When MgCoF₆ (P3̄1c, No. 163) is calculated with r²SCAN+U, the separation of the two highest valence bands in the VBM spin channel is 0.00 eV. We ran r²SCAN+rVV10 on CsLuFeS3 (Cmcm) and found that its separation of the two highest valence bands in the VBM spin channel is 0.52 eV. We ran r²SCAN+rVV10 on C₂₀H₂₂MnN₁₂O₄ (P1̄, No. 2) and found that its separation of the two highest valence bands in the VBM spin channel is 0.21 eV and its ΔE to VB top of opposite spin is 1.27 eV. We ran r²SCAN+rVV10 on Rb₂MnTiS₄ (Fddd, No. 70) and found that its separation of the two highest valence bands in the VBM spin channel is 0.17 eV. When CuZn₃O(PO₄)₂ (C2/m, No. 12) is calculated with r²SCAN, the separation of the two highest valence bands in the VBM spin channel is 0.00 eV. When MgNb₂V₂O₈ (C2, No. 5) is calculated with r²SCAN+U, the separation of the two highest valence bands in the VBM spin channel is 0.00 eV. When Li4Mn(BO3)2 (Pnnm) is calculated with r²SCAN+U, the separation of the two highest valence bands in the VBM spin channel is 0.53 eV. When InMoSbO6 (P42nm) is calculated with r²SCAN, the separation of the two highest valence bands in the VBM spin channel is 0.00 eV. When Sr₂IO₅ (C2, No. 5) is calculated with r²SCAN, the separation of the two highest valence bands in the VBM spin channel is 1.11 eV. When thiospinel FeSc₂S₄ is calculated with r²SCAN, the separation of the two highest valence bands in the VBM spin channel is 0.13 eV. When Ba₂PuTaO₆ (Fm3̄m, No. 225) is calculated with r²SCAN, the separation of the two highest valence bands in the VBM spin channel is 0.01 eV. When manganese selenite (P2₁/c, No. 14) is calculated with r²SCAN+U, the separation of the two highest valence bands in the VBM spin channel is 0.00 eV. We ran r²SCAN+rVV10 on CsGdTeS (P-6m2) and found that its separation of the two highest valence bands in the VBM spin channel is 0.00 eV. When RbLiCuF6 (Imma) is calculated with r²SCAN, the separation of the two highest valence bands in the VBM spin channel is 0.00 eV. We ran r²SCAN+rVV10 on TlGdZnSe₃ (Cmcm, No. 63) and found that its separation of the two highest valence bands in the VBM spin channel is 0.31 eV. When MnS3O9 (Cc) is calculated with r²SCAN+U, the separation of the two highest valence bands in the VBM spin channel is 0.80 eV.